Computed values

- a-HfO<sub>2</sub> (6.7 OH/nm²), reaction C7H5O2* + H* → PhCOOH at a full inhibitor layer of benzoic acid (bound by PhCOOH + OH* → C7H5O2* + H2O; 5.0 per nm²), in-plane cell area 1.19 nm²: rev-vdW-DF2//r2SCAN+rVV10 (remark: r2SCAN+rVV10 missed its lab check on layers' densities and losses; one patch of a glass that a learned potential made) activation barrier 0.78 eV, ΔE<sub>rxn</sub> (adsorbed products) 0.56 eV, reaction energy with products at infinite separation 1.46 eV, desorption energy E<sub>des</sub> of the gas-phase product 0.89 eV
- clean W(110) surface, MoCl5 adsorbed on a full inhibitor layer of butylsilane (bound by SiH3(nBu) → SiC4H11* + ½ H2; 4.7 per nm²), in-plane cell area 1.48 nm²: transition-state theory on r2SCAN+rVV10 (remark: not checked against measurements; the adsorbed precursor is ionized, so this holds only at about one per cell; with estimated vibrations) activation energy for molecular desorption from the Arrhenius equation at 400 °C 1.14 eV, log₁₀ of the Arrhenius prefactor for desorption of the intact molecule, in s⁻¹, at 400 °C 16.8, log10 of the molecular desorption rate constant in s⁻¹ at 250 °C 5.8, log10 of the molecular desorption rate constant in s⁻¹ at 400 °C 8.3, log10 of the molecular desorption rate constant in s⁻¹ at 550 °C 9.8
- TiN (100), bare, reaction [C8H17O3P]H* + MoO2Cl2 → [C8H17O3P]MoOCl2(OH)* at a full inhibitor layer of octylphosphonic acid (bound by OctPO3H2 → PC8H18O3* + ½ H2; 5.0 per nm²), in-plane cell area 1.78 nm²: r2SCAN+rVV10 (remark: not checked against measurements) ΔE<sub>r</sub> for forming the adsorbed products from the non-interacting reactants -2.08 eV
- clean Cu(111) surface, dicarbonyl(cyclopentadienyl)cobalt adsorbed on a full inhibitor layer of aniline (bound by aniline → C6H6N* + ½ H2; 5.4 per nm²), less one molecule per cell,, 1.48 nm² surface unit cell, gas-phase pressure of 10 Pa: transition-state theory on optB88-vdW//r2SCAN+rVV10 (remark: not checked against measurements; with estimated vibrations) log10 of the equilibrium fractional coverage by the intact molecule at 250 °C, ignoring reactions -8.4